Relaxed structures from a DFT study of the reaction N-Ti(NEtMe)3* + NH3 → N-Ti(NH2)(NEtMe)2* + HNEtMe (co-reactant's ligand exchange; following N-H* + Ti(NEtMe)4 → N-Ti(NEtMe)3* + HNEtMe; the grafted Ti is bonded to one N of the surface) on TiN(111), with a full layer of NH in the places of the next N

They can include metastable forms and reference structures, such as a clean host or a free molecule. Learned potentials proposed many of the starting structures, and made any amorphous part.

A slab (C9H38N52O12Ti49), relaxed in r2SCAN+rVV10 with the first 48 atoms held:
160
Lattice="10.3475 0 0 -5.1737 8.9612 0 0 0 30" pbc="T T F"
O 1.725 0 6
O 6.898 0 6
O -0.862 1.494 6
O 4.311 1.494 6
O 1.725 2.987 6
O 6.898 2.987 6
O -0.862 4.481 6
O 4.311 4.481 6
O -3.449 5.974 6
O 1.725 5.974 6
O -0.862 7.468 6
O 4.312 7.468 6
Ti 3.449 0 6.95
Ti 8.623 0 6.95
Ti 0.862 1.494 6.95
Ti 6.036 1.494 6.95
Ti -1.725 2.987 6.95
Ti 3.449 2.987 6.95
Ti 0.862 4.481 6.95
Ti 6.036 4.481 6.95
Ti -1.725 5.974 6.95
Ti 3.449 5.974 6.95
Ti -4.311 7.468 6.95
Ti 0.862 7.468 6.95
N 0 0 8.169
N 5.174 0 8.169
N 2.587 1.494 8.169
N 7.761 1.494 8.169
N 0 2.987 8.169
N 5.174 2.987 8.169
N -2.587 4.481 8.169
N 2.587 4.481 8.169
N 0 5.974 8.169
N 5.174 5.974 8.169
N -2.587 7.468 8.169
N 2.587 7.468 8.169
Ti 1.725 0 9.389
Ti 6.898 0 9.389
Ti -0.862 1.494 9.389
Ti 4.311 1.494 9.389
Ti 1.725 2.987 9.389
Ti 6.898 2.987 9.389
Ti -0.862 4.481 9.389
Ti 4.311 4.481 9.389
Ti -3.449 5.974 9.389
Ti 1.725 5.974 9.389
Ti -0.862 7.468 9.389
Ti 4.312 7.468 9.389
N 3.448 0 10.61
N 8.623 0.002 10.61
N 0.864 1.494 10.611
N 6.034 1.496 10.612
N -1.724 2.987 10.611
N 3.452 2.988 10.613
N 0.866 4.48 10.609
N 6.035 4.478 10.612
N -1.727 5.972 10.609
N 3.449 5.975 10.612
N 0.862 7.47 10.608
N 6.035 7.466 10.611
Ti 5.176 0.003 11.832
Ti 10.345 0 11.834
Ti 2.592 1.499 11.838
Ti 7.756 1.495 11.833
Ti 0.005 2.988 11.829
Ti 5.174 2.989 11.843
Ti 2.586 4.475 11.837
Ti 7.755 4.484 11.835
Ti 0.002 5.975 11.823
Ti 5.178 5.968 11.838
Ti -2.589 7.465 11.827
Ti 2.585 7.472 11.825
N -0.857 1.489 13.046
N -0.857 4.482 13.039
N 1.718 5.976 13.039
N -0.861 7.462 13.039
N 4.311 7.476 13.044
N -3.455 8.957 13.044
N 6.892 0.008 13.057
N 4.316 1.503 13.054
N 1.736 2.989 13.064
N 6.889 2.989 13.055
N 4.318 4.472 13.057
N 6.893 5.963 13.064
Ti 8.628 2.975 14.243
Ti 3.451 5.988 14.235
Ti -1.729 8.958 14.24
Ti 8.617 0.007 14.302
Ti 0.873 1.497 14.295
Ti 6.022 1.5 14.309
Ti 3.464 2.997 14.33
Ti 0.864 4.486 14.291
Ti 6.035 4.466 14.336
Ti -1.721 5.971 14.279
Ti -4.308 7.462 14.296
Ti 0.856 7.465 14.284
N 2.586 1.474 15.335
N 7.778 1.495 15.33
N -0.005 2.992 15.348
N 0 5.976 15.35
N 5.158 5.986 15.336
N -2.58 7.471 15.346
N 2.586 7.462 15.346
N -0.017 8.955 15.348
N -2.568 4.465 15.357
N 2.589 4.506 15.354
N -5.171 8.96 15.361
N 5.174 2.99 15.478
H 2.747 1.356 16.329
H 7.654 1.668 16.326
H -2.337 4.372 16.339
H 2.617 4.737 16.34
H 4.988 5.921 16.333
H -0.154 8.873 16.349
H -0.003 0.007 16.376
H -0.048 2.98 16.362
H -0.019 5.957 16.372
H 2.565 7.441 16.36
H -2.551 7.5 16.36
H 2.111 3.202 17.29
H 6.911 5.596 17.296
Ti 5.204 2.971 17.397
H 6.116 0.069 17.862
H 7.865 0.26 17.88
N 6.771 2.054 18.14
H 5.894 6.74 18.145
H 1.561 1.783 18.159
C 2.283 2.613 18.19
C 6.314 5.724 18.198
C 6.929 0.626 18.33
N 3.658 2.15 18.267
H 7.949 3.774 18.274
N 5.287 4.704 18.312
H 2.684 5.715 18.286
H -1.298 8.331 18.286
H 8.817 2.274 18.543
N -0.161 5.705 18.512
H 0.194 4.78 18.733
H 3.812 7.005 18.711
C 7.864 2.794 18.752
H -1.128 5.735 18.818
H -2.917 8.782 18.827
H 2.028 3.223 19.076
H 6.976 5.707 19.082
C 3.35 6.082 19.071
H 0.353 6.362 19.087
C -1.861 8.784 19.107
H 6.946 0.345 19.395
C 3.821 1.236 19.394
C 4.398 5.027 19.425
H 4.874 1.191 19.674
H 3.896 4.121 19.766
H 2.745 6.336 19.947
H -1.754 8.147 19.991
H 3.286 1.64 20.27
C 7.708 3 20.255
H 4.998 5.393 20.275
H 6.792 3.559 20.455
H -1.792 3.557 20.665
H 7.649 2.047 20.786

A slab (C9H38N52O12Ti49), relaxed in r2SCAN+rVV10 with the first 48 atoms held:
160
Lattice="10.3475 0 0 -5.1737 8.9612 0 0 0 30" pbc="T T F"
O 1.725 0 6
O 6.898 0 6
O -0.862 1.494 6
O 4.311 1.494 6
O 1.725 2.987 6
O 6.898 2.987 6
O -0.862 4.481 6
O 4.311 4.481 6
O -3.449 5.974 6
O 1.725 5.974 6
O -0.862 7.468 6
O 4.312 7.468 6
Ti 3.449 0 6.95
Ti 8.623 0 6.95
Ti 0.862 1.494 6.95
Ti 6.036 1.494 6.95
Ti -1.725 2.987 6.95
Ti 3.449 2.987 6.95
Ti 0.862 4.481 6.95
Ti 6.036 4.481 6.95
Ti -1.725 5.974 6.95
Ti 3.449 5.974 6.95
Ti -4.311 7.468 6.95
Ti 0.862 7.468 6.95
N 0 0 8.169
N 5.174 0 8.169
N 2.587 1.494 8.169
N 7.761 1.494 8.169
N 0 2.987 8.169
N 5.174 2.987 8.169
N -2.587 4.481 8.169
N 2.587 4.481 8.169
N 0 5.974 8.169
N 5.174 5.974 8.169
N -2.587 7.468 8.169
N 2.587 7.468 8.169
Ti 1.725 0 9.389
Ti 6.898 0 9.389
Ti -0.862 1.494 9.389
Ti 4.311 1.494 9.389
Ti 1.725 2.987 9.389
Ti 6.898 2.987 9.389
Ti -0.862 4.481 9.389
Ti 4.311 4.481 9.389
Ti -3.449 5.974 9.389
Ti 1.725 5.974 9.389
Ti -0.862 7.468 9.389
Ti 4.312 7.468 9.389
N 3.448 0 10.61
N 8.623 0.002 10.611
N 0.864 1.494 10.611
N 6.034 1.496 10.612
N -1.723 2.987 10.611
N 3.452 2.988 10.612
N 0.866 4.48 10.609
N 6.035 4.478 10.612
N -1.726 5.972 10.608
N 3.449 5.975 10.612
N 0.862 7.47 10.608
N 6.034 7.467 10.611
Ti -0.001 0 11.835
Ti 5.179 0.002 11.832
Ti 2.591 1.501 11.838
Ti 7.756 1.496 11.835
Ti 0.004 2.988 11.829
Ti 5.174 2.988 11.842
Ti 2.586 4.475 11.837
Ti 7.757 4.483 11.833
Ti 0.001 5.975 11.823
Ti 5.176 5.97 11.836
Ti -2.589 7.464 11.826
Ti 2.585 7.471 11.827
N -0.857 1.49 13.047
N -0.858 4.483 13.039
N 1.721 5.977 13.04
N -0.861 7.461 13.039
N 4.311 7.475 13.047
N -3.456 8.957 13.044
N 6.892 0.008 13.059
N 4.316 1.503 13.053
N 1.737 2.988 13.065
N 6.889 2.988 13.053
N 4.315 4.472 13.056
N 6.894 5.964 13.06
Ti -1.719 2.979 14.244
Ti 3.454 5.988 14.244
Ti -1.73 8.957 14.235
Ti 8.616 0.008 14.301
Ti 0.871 1.5 14.297
Ti 6.021 1.5 14.314
Ti 3.464 2.998 14.334
Ti 0.865 4.486 14.282
Ti 6.038 4.467 14.319
Ti -1.72 5.97 14.282
Ti 0.856 7.465 14.287
Ti 6.037 7.461 14.301
N 2.589 1.473 15.332
N 7.776 1.497 15.33
N -0.005 2.993 15.349
N 5.164 5.988 15.327
N -2.58 7.472 15.346
N 2.585 7.462 15.349
N -0.019 8.954 15.349
N 0.003 0.001 15.361
N -2.572 4.466 15.358
N 2.59 4.505 15.362
N -0.001 5.974 15.35
N 5.173 2.989 15.474
H 2.751 1.342 16.323
H 7.681 1.692 16.323
H -2.371 4.385 16.347
H 2.568 4.737 16.349
H 5.027 5.825 16.322
H -0.178 8.87 16.346
H 10.343 0 16.376
H -0.052 3.008 16.363
H 0.006 5.942 16.372
H 2.575 7.447 16.364
H -2.55 7.495 16.36
H 2.063 3.115 17.321
Ti 5.193 3.026 17.391
H 6.992 5.63 17.483
H 6.219 0.18 17.753
H 7.948 0.412 17.965
H 1.628 1.614 18.116
N 5.154 4.84 18.148
H 5.876 6.823 18.116
N 6.782 2.168 18.154
C 2.27 2.504 18.2
C 6.959 0.739 18.326
N 3.679 2.171 18.299
C 6.243 5.794 18.26
H -1.047 8.363 18.319
H 7.905 3.918 18.352
H 8.822 2.436 18.546
H 3.086 4.806 18.469
N 0.04 5.659 18.522
H 0.358 4.715 18.716
H 3.834 6.377 18.673
C 7.856 2.916 18.786
H -2.707 8.684 18.828
C 3.974 5.3 18.869
H -0.878 5.757 18.942
H 0.659 6.288 19.021
H 1.941 3.044 19.107
C -1.66 8.773 19.126
H 6.741 5.762 19.242
H 6.874 0.424 19.377
C 3.895 1.263 19.423
H 4.941 1.31 19.729
H -1.515 8.15 20.014
H 3.307 1.614 20.287
C 7.714 3.051 20.3
C 4.029 5.061 20.374
H 6.783 3.571 20.537
H 4.121 3.991 20.575
H -1.799 3.619 20.721
H 7.695 2.076 20.79
H 4.883 5.569 20.827
H 3.123 5.429 20.863

A slab (C9H38N52O12Ti49), relaxed in r2SCAN+rVV10 with the first 48 atoms held:
160
Lattice="10.3475 0 0 -5.1737 8.9612 0 0 0 30" pbc="T T F"
O 1.725 0 6
O 6.898 0 6
O -0.862 1.494 6
O 4.312 1.494 6
O 1.725 2.987 6
O 6.898 2.987 6
O -0.862 4.481 6
O 4.312 4.481 6
O -3.449 5.974 6
O 1.725 5.974 6
O -0.862 7.468 6
O 4.312 7.468 6
Ti 3.449 0 6.95
Ti 8.623 0 6.95
Ti 0.862 1.494 6.95
Ti 6.036 1.494 6.95
Ti -1.725 2.987 6.95
Ti 3.449 2.987 6.95
Ti 0.862 4.481 6.95
Ti 6.036 4.481 6.95
Ti -1.725 5.974 6.95
Ti 3.449 5.974 6.95
Ti -4.312 7.468 6.95
Ti 0.862 7.468 6.95
N 0 0 8.17
N 5.174 0 8.17
N 2.587 1.494 8.17
N 7.761 1.494 8.17
N 0 2.987 8.17
N 5.174 2.987 8.17
N -2.587 4.481 8.17
N 2.587 4.481 8.17
N 0 5.974 8.17
N 5.174 5.974 8.17
N -2.587 7.468 8.17
N 2.587 7.468 8.17
Ti 1.725 0 9.389
Ti 6.898 0 9.389
Ti -0.862 1.494 9.389
Ti 4.312 1.494 9.389
Ti 1.725 2.987 9.389
Ti 6.898 2.987 9.389
Ti -0.862 4.481 9.389
Ti 4.312 4.481 9.389
Ti -3.449 5.974 9.389
Ti 1.725 5.974 9.389
Ti -0.862 7.468 9.389
Ti 4.312 7.468 9.389
N 3.448 0.001 10.611
N 8.623 0.003 10.61
N 0.865 1.494 10.611
N 6.034 1.496 10.613
N -1.723 2.988 10.612
N 3.452 2.988 10.613
N 0.866 4.48 10.61
N 6.035 4.479 10.611
N -1.726 5.972 10.609
N 3.45 5.975 10.612
N 0.862 7.47 10.607
N 6.035 7.467 10.611
Ti 5.177 0.002 11.831
Ti 10.345 0 11.834
Ti 2.591 1.499 11.839
Ti 7.757 1.495 11.833
Ti 0.005 2.987 11.83
Ti 5.176 2.99 11.843
Ti 2.586 4.474 11.837
Ti 7.754 4.485 11.835
Ti 0.002 5.976 11.823
Ti 5.179 5.968 11.837
Ti -2.589 7.465 11.827
Ti 2.584 7.474 11.825
N -0.857 1.489 13.048
N -0.857 4.482 13.039
N 1.719 5.976 13.039
N -0.861 7.463 13.039
N 4.311 7.476 13.045
N -3.455 8.957 13.045
N 6.893 0.009 13.057
N 4.316 1.502 13.053
N 1.736 2.989 13.065
N 6.89 2.989 13.055
N 4.318 4.473 13.057
N 6.893 5.963 13.064
Ti 8.627 2.976 14.244
Ti 3.451 5.988 14.235
Ti -1.728 8.957 14.242
Ti 8.618 0.008 14.304
Ti 0.874 1.498 14.296
Ti 6.023 1.499 14.309
Ti 3.465 2.997 14.329
Ti 0.864 4.486 14.293
Ti 6.034 4.466 14.336
Ti -1.722 5.97 14.278
Ti -4.308 7.463 14.297
Ti 0.857 7.464 14.282
N 2.587 1.474 15.335
N 7.777 1.495 15.331
N -0.005 2.992 15.349
N 0 5.975 15.35
N 5.157 5.986 15.335
N -2.58 7.47 15.347
N 2.587 7.462 15.346
N -0.017 8.954 15.349
N 0.003 -0.001 15.362
N -2.568 4.465 15.357
N 2.59 4.506 15.353
N 5.174 2.991 15.477
H 2.751 1.359 16.33
H 7.653 1.669 16.327
H -2.339 4.378 16.34
H 2.623 4.733 16.34
H 4.988 5.918 16.332
H -0.002 0.004 16.377
H -0.051 2.982 16.363
H -0.027 5.959 16.372
H 2.556 7.438 16.36
H -2.546 7.502 16.36
H -0.133 8.871 16.351
H 2.098 3.196 17.284
H 6.909 5.601 17.3
Ti 5.197 2.974 17.396
H 6.074 0.074 17.912
H 7.826 0.246 17.851
N 6.761 2.055 18.142
H 5.884 6.744 18.142
H 1.555 1.779 18.16
C 2.273 2.613 18.187
C 6.305 5.729 18.198
C 6.913 0.627 18.337
N 3.649 2.155 18.267
H 7.951 3.768 18.26
N 5.279 4.708 18.309
H 2.659 5.693 18.281
H -1.307 8.338 18.304
H 8.808 2.265 18.542
N -0.196 5.696 18.509
C 7.859 2.792 18.746
H 0.118 4.753 18.712
H 3.783 6.995 18.677
H -1.156 5.766 18.828
H -2.924 8.792 18.848
H 2.015 3.226 19.069
H 6.963 5.715 19.087
C 3.329 6.076 19.055
H 0.355 6.319 19.088
C -1.867 8.796 19.125
H 6.971 0.358 19.403
C 3.815 1.25 19.4
C 4.386 5.032 19.418
H 4.869 1.208 19.68
H 3.89 4.124 19.765
H 2.729 6.338 19.932
H -1.756 8.165 20.012
C 7.703 3.014 20.248
H 3.28 1.66 20.274
H 4.981 5.408 20.266
H 6.796 3.589 20.44
H -1.789 3.56 20.655
H 7.627 2.067 20.785

A slab (C6H29N51O12Ti49), relaxed in r2SCAN+rVV10 with the first 48 atoms held:
147
Lattice="10.3475 0 0 -5.1737 8.9612 0 0 0 30" pbc="T T F"
O 1.725 0 6
O 6.898 0 6
O -0.862 1.494 6
O 4.311 1.494 6
O 1.725 2.987 6
O 6.898 2.987 6
O -0.862 4.481 6
O 4.311 4.481 6
O -3.449 5.974 6
O 1.725 5.974 6
O -0.862 7.468 6
O 4.312 7.468 6
Ti 3.449 0 6.95
Ti 8.623 0 6.95
Ti 0.862 1.494 6.95
Ti 6.036 1.494 6.95
Ti -1.725 2.987 6.95
Ti 3.449 2.987 6.95
Ti 0.862 4.481 6.95
Ti 6.036 4.481 6.95
Ti -1.725 5.974 6.95
Ti 3.449 5.974 6.95
Ti -4.311 7.468 6.95
Ti 0.862 7.468 6.95
N 0 0 8.169
N 5.174 0 8.169
N 2.587 1.494 8.169
N 7.761 1.494 8.169
N 0 2.987 8.169
N 5.174 2.987 8.169
N -2.587 4.481 8.169
N 2.587 4.481 8.169
N 0 5.974 8.169
N 5.174 5.974 8.169
N -2.587 7.468 8.169
N 2.587 7.468 8.169
Ti 1.725 0 9.389
Ti 6.898 0 9.389
Ti -0.862 1.494 9.389
Ti 4.311 1.494 9.389
Ti 1.725 2.987 9.389
Ti 6.898 2.987 9.389
Ti -0.862 4.481 9.389
Ti 4.311 4.481 9.389
Ti -3.449 5.974 9.389
Ti 1.725 5.974 9.389
Ti -0.862 7.468 9.389
Ti 4.312 7.468 9.389
N 3.449 0.001 10.611
N 8.623 0.001 10.612
N 0.864 1.493 10.612
N 6.034 1.495 10.611
N -1.724 2.986 10.61
N 3.45 2.988 10.613
N 0.865 4.48 10.609
N 6.035 4.478 10.611
N -1.725 5.973 10.609
N 3.449 5.975 10.611
N -4.312 7.467 10.611
N 0.863 7.471 10.61
Ti 5.178 0.002 11.836
Ti 2.589 1.499 11.839
Ti 7.753 1.495 11.835
Ti 0.005 2.989 11.831
Ti 5.175 2.986 11.838
Ti -2.588 4.483 11.829
Ti 2.585 4.479 11.839
Ti -0.001 5.977 11.825
Ti 5.174 5.972 11.834
Ti -2.584 7.467 11.825
Ti 2.588 7.469 11.832
Ti 5.174 8.957 11.834
N -0.858 1.491 13.044
N -0.858 4.484 13.042
N 1.723 5.976 13.045
N -0.862 7.464 13.043
N -3.453 8.955 13.046
N 6.893 0.011 13.059
N 4.315 1.498 13.055
N 1.733 2.988 13.062
N 6.89 2.986 13.051
N 4.312 4.475 13.051
N 6.893 5.967 13.051
N 4.313 7.472 13.053
Ti 8.62 0.009 14.296
Ti 0.868 1.5 14.294
Ti 6.02 1.5 14.323
Ti -1.725 2.988 14.251
Ti 3.455 2.992 14.315
Ti 0.868 4.485 14.286
Ti 6.032 4.461 14.297
Ti -1.721 5.969 14.275
Ti 3.463 5.988 14.263
Ti 0.861 7.469 14.276
Ti 6.036 7.461 14.302
Ti -1.731 8.953 14.257
N 2.58 1.474 15.333
N 7.777 1.498 15.338
N -0.008 2.991 15.342
N -2.577 4.474 15.337
N 5.176 5.978 15.345
N -2.583 7.462 15.35
N 0.002 0.004 15.359
N 5.156 2.989 15.443
N 2.595 4.502 15.362
N 0.002 5.976 15.358
N 2.584 7.466 15.35
N -0.013 8.955 15.365
H 2.703 1.378 16.337
H 7.788 1.668 16.339
H -2.538 4.484 16.349
H 5.189 5.781 16.344
H 0.004 0 16.374
H -0.079 2.978 16.353
H 2.616 4.73 16.35
H -0.012 5.973 16.374
H -2.563 7.466 16.364
H 2.56 7.459 16.365
H -0.081 8.867 16.374
H 1.863 3.257 17.231
Ti 4.998 2.833 17.346
H 6.708 0.812 17.621
H 4.185 6.97 17.67
N 6.37 1.668 18.043
H -3.4 5.892 17.972
H 1.29 1.829 18.07
C 2.008 2.662 18.131
N 3.377 2.193 18.24
H 7.411 4.202 18.246
H -1.281 8.399 18.154
N 5.337 4.511 18.261
H -3.007 8.719 18.36
C 6.687 4.974 18.521
C 4.33 6.765 18.734
H 3.353 4.85 18.781
C -2.036 8.753 18.861
H 6.669 1.709 19.01
H 1.724 3.263 19.01
C 4.339 5.26 19.011
H 5.265 7.238 19.042
C 3.473 1.21 19.322
H 3.52 7.242 19.291
H 6.827 5.183 19.593
H 4.48 1.215 19.74
H -2.065 8.057 19.704
H 2.789 1.501 20.133
H 4.496 5.106 20.093

A slab (C6H29N51O12Ti49), relaxed in r2SCAN+rVV10 with the first 48 atoms held:
147
Lattice="10.3475 0 0 -5.1737 8.9612 0 0 0 30" pbc="T T F"
O 1.725 0 6
O 6.898 0 6
O -0.862 1.494 6
O 4.311 1.494 6
O 1.725 2.987 6
O 6.898 2.987 6
O -0.862 4.481 6
O 4.311 4.481 6
O -3.449 5.974 6
O 1.725 5.974 6
O -0.862 7.468 6
O 4.312 7.468 6
Ti 3.449 0 6.95
Ti 8.623 0 6.95
Ti 0.862 1.494 6.95
Ti 6.036 1.494 6.95
Ti -1.725 2.987 6.95
Ti 3.449 2.987 6.95
Ti 0.862 4.481 6.95
Ti 6.036 4.481 6.95
Ti -1.725 5.974 6.95
Ti 3.449 5.974 6.95
Ti -4.311 7.468 6.95
Ti 0.862 7.468 6.95
N 0 0 8.169
N 5.174 0 8.169
N 2.587 1.494 8.169
N 7.761 1.494 8.169
N 0 2.987 8.169
N 5.174 2.987 8.169
N -2.587 4.481 8.169
N 2.587 4.481 8.169
N 0 5.974 8.169
N 5.174 5.974 8.169
N -2.587 7.468 8.169
N 2.587 7.468 8.169
Ti 1.725 0 9.389
Ti 6.898 0 9.389
Ti -0.862 1.494 9.389
Ti 4.311 1.494 9.389
Ti 1.725 2.987 9.389
Ti 6.898 2.987 9.389
Ti -0.862 4.481 9.389
Ti 4.311 4.481 9.389
Ti -3.449 5.974 9.389
Ti 1.725 5.974 9.389
Ti -0.862 7.468 9.389
Ti 4.312 7.468 9.389
N 3.449 0.001 10.612
N 8.622 0.002 10.612
N 0.864 1.494 10.611
N 6.035 1.494 10.613
N 3.452 2.987 10.611
N 8.622 2.987 10.611
N 0.864 4.481 10.608
N 6.036 4.478 10.612
N -1.727 5.974 10.61
N 3.45 5.975 10.611
N -4.312 7.467 10.611
N 0.861 7.47 10.61
Ti 0.005 0.003 11.833
Ti 5.177 0 11.839
Ti 2.589 1.497 11.835
Ti 7.756 1.494 11.84
Ti 0 2.99 11.824
Ti 5.174 2.988 11.841
Ti -2.588 4.484 11.835
Ti 2.587 4.477 11.831
Ti -0.001 5.974 11.825
Ti 5.178 5.969 11.834
Ti -2.588 7.468 11.831
Ti 2.584 7.471 11.83
N -0.856 1.493 13.045
N -0.859 4.483 13.042
N 1.72 5.976 13.041
N -0.864 7.464 13.046
N 4.311 7.473 13.042
N 6.893 0.007 13.062
N 4.314 1.498 13.054
N 1.735 2.986 13.053
N 6.893 2.988 13.056
N 4.316 4.473 13.053
N 6.892 5.964 13.058
N -3.453 8.96 13.051
Ti 3.433 0.005 14.261
Ti 8.616 0.004 14.293
Ti 0.867 1.499 14.297
Ti 6.03 1.496 14.317
Ti -1.715 2.988 14.255
Ti 3.471 2.991 14.311
Ti 0.865 4.486 14.274
Ti 6.04 4.464 14.322
Ti -1.726 5.975 14.275
Ti 3.451 5.973 14.25
Ti 0.857 7.472 14.289
Ti 6.031 7.463 14.293
N 2.581 1.492 15.35
N 7.783 1.499 15.332
N 0.003 2.994 15.349
N 2.588 4.495 15.336
N 5.162 5.988 15.334
N -2.586 7.466 15.349
N 2.589 7.458 15.341
N 10.343 0.001 15.357
N 5.184 2.973 15.448
N -2.575 4.472 15.367
N -0.001 5.974 15.358
N -0.021 8.956 15.362
H 7.818 1.658 16.335
H 2.548 4.535 16.345
H 5.02 5.909 16.338
H 0.014 0.001 16.372
H 2.701 1.558 16.357
H -0.016 3.003 16.363
H -2.449 4.458 16.374
H 0.01 5.964 16.373
H -2.58 7.443 16.363
H 2.637 7.408 16.353
H -0.23 8.877 16.352
H 6.605 0.012 17.228
Ti 5.442 2.949 17.35
H 6.346 5.442 17.593
H 2.637 0.005 17.762
H 1.854 3.069 17.883
N 5.775 4.726 18.027
H 8.138 0.208 18.055
C 7.061 0.429 18.123
N 6.802 1.853 18.233
H -1.357 3.607 18.18
H 3.029 4.364 18.186
N 3.855 2.442 18.339
H -0.828 1.937 18.421
C 2.734 3.353 18.48
C 2.532 0.362 18.789
H 1.58 0.894 18.86
C -1.331 2.783 18.899
H 5.57 4.99 18.983
H 1.509 8.848 19.004
H 4.633 0.682 19.122
C 3.709 1.26 19.173
C 7.597 2.416 19.328
H 2.413 3.404 19.532
H -2.693 8.457 19.454
H 7.106 3.308 19.718
H -0.726 3.095 19.753
H 3.587 1.568 20.225
H 7.639 1.688 20.152

A slab (C6H29N51O12Ti49), relaxed in r2SCAN+rVV10 with the first 48 atoms held:
147
Lattice="10.3475 0 0 -5.1737 8.9612 0 0 0 30" pbc="T T F"
O 1.725 0 6
O 6.898 0 6
O -0.862 1.494 6
O 4.311 1.494 6
O 1.725 2.987 6
O 6.898 2.987 6
O -0.862 4.481 6
O 4.311 4.481 6
O -3.449 5.974 6
O 1.725 5.974 6
O -0.862 7.468 6
O 4.312 7.468 6
Ti 3.449 0 6.95
Ti 8.623 0 6.95
Ti 0.862 1.494 6.95
Ti 6.036 1.494 6.95
Ti -1.725 2.987 6.95
Ti 3.449 2.987 6.95
Ti 0.862 4.481 6.95
Ti 6.036 4.481 6.95
Ti -1.725 5.974 6.95
Ti 3.449 5.974 6.95
Ti -4.311 7.468 6.95
Ti 0.862 7.468 6.95
N 0 0 8.169
N 5.174 0 8.169
N 2.587 1.494 8.169
N 7.761 1.494 8.169
N 0 2.987 8.169
N 5.174 2.987 8.169
N -2.587 4.481 8.169
N 2.587 4.481 8.169
N 0 5.974 8.169
N 5.174 5.974 8.169
N -2.587 7.468 8.169
N 2.587 7.468 8.169
Ti 1.725 0 9.389
Ti 6.898 0 9.389
Ti -0.862 1.494 9.389
Ti 4.311 1.494 9.389
Ti 1.725 2.987 9.389
Ti 6.898 2.987 9.389
Ti -0.862 4.481 9.389
Ti 4.311 4.481 9.389
Ti -3.449 5.974 9.389
Ti 1.725 5.974 9.389
Ti -0.862 7.468 9.389
Ti 4.312 7.468 9.389
N 3.449 0.001 10.612
N 8.623 0.001 10.612
N 0.864 1.493 10.611
N 6.034 1.495 10.611
N -1.724 2.986 10.61
N 3.45 2.988 10.612
N 0.865 4.481 10.609
N 6.035 4.478 10.611
N -1.725 5.973 10.608
N 3.449 5.975 10.611
N -4.312 7.467 10.612
N 0.862 7.471 10.61
Ti 5.178 0.002 11.837
Ti 2.589 1.497 11.838
Ti 7.752 1.495 11.835
Ti 0.004 2.989 11.828
Ti 5.174 2.985 11.838
Ti -2.587 4.484 11.83
Ti 2.586 4.48 11.836
Ti -0.002 5.976 11.824
Ti 5.173 5.97 11.835
Ti -2.583 7.468 11.828
Ti 2.586 7.467 11.832
Ti -5.172 8.959 11.835
N -0.856 1.491 13.043
N -0.859 4.484 13.041
N 1.723 5.977 13.046
N -0.863 7.466 13.046
N 6.891 0.012 13.059
N 4.315 1.497 13.057
N 1.733 2.987 13.058
N 6.89 2.985 13.05
N 4.311 4.476 13.052
N 6.895 5.966 13.051
N 4.311 7.469 13.051
N -3.452 8.957 13.051
Ti -1.72 2.986 14.248
Ti 8.616 0.005 14.287
Ti 0.87 1.499 14.304
Ti 6.023 1.5 14.33
Ti 3.456 2.995 14.308
Ti 0.866 4.487 14.278
Ti 6.037 4.462 14.293
Ti -1.723 5.968 14.279
Ti 3.461 5.984 14.273
Ti 0.857 7.471 14.274
Ti 6.036 7.458 14.296
Ti -1.735 8.96 14.268
N 10.343 -0.001 15.35
N 2.576 1.482 15.337
N 7.779 1.494 15.331
N -0.005 2.992 15.344
N -2.577 4.471 15.342
N 5.176 5.98 15.341
N 2.583 7.466 15.349
N 5.161 2.988 15.444
N 2.593 4.497 15.363
N 0.001 5.975 15.358
N -2.583 7.463 15.353
N -0.014 8.956 15.373
H 2.765 1.484 16.342
H 7.829 1.695 16.326
H 5.195 5.772 16.338
H -0.04 3.004 16.357
H -2.518 4.452 16.352
H 2.544 4.671 16.361
H -0.016 5.985 16.373
H -2.565 7.477 16.368
H 2.54 7.469 16.362
H -0.09 8.861 16.381
H 5.128 8.913 16.362
Ti 5.085 2.909 17.352
H 0.971 1.188 17.528
H 4.234 7.098 17.551
H 6.849 0.975 17.726
H 2.078 3.447 17.729
H -3.417 6.007 17.932
N 6.573 1.896 18.049
N 3.532 2.022 18.18
N 5.327 4.626 18.232
H 7.408 4.343 18.297
C 1.034 1.739 18.467
C 2.252 2.664 18.473
C 6.666 5.114 18.516
H 0.121 2.332 18.577
H 3.322 5.008 18.642
C 4.326 6.904 18.622
H 3.004 0.018 18.668
H 4.712 0.426 18.862
C 4.304 5.402 18.916
C 3.701 0.811 18.972
H 6.819 1.99 19.029
H 5.25 7.371 18.97
H 3.496 7.395 19.137
H 1.058 1.027 19.293
H 2.299 3.158 19.458
H 6.767 5.372 19.582
H 3.529 1.001 20.044
H 4.399 5.261 20.007
